Calculated properties

| Crystal | Space group | Functional | Electron DOS effective mass [m0] | Effective density of states in the conduction band at 300 K [cm^-3] | E$_{CB2}$ − E$_{CB1}$ [eV] | Effective mass of a hole (m*$_h$) [m0] | Valence-band density-of-states effective mass [m0] | Valence band effective density of states N$_v$ at 300 K [cm^-3] |
|---|---|---|---|---|---|---|---|---|
| triclinic SrB$_4$O$_6$F$_2$ | P$\bar{1}$, triclinic | r2SCAN | 0.65 | 1.3e+19 | 1.46 | 18 | 19 | 2.1e+21 |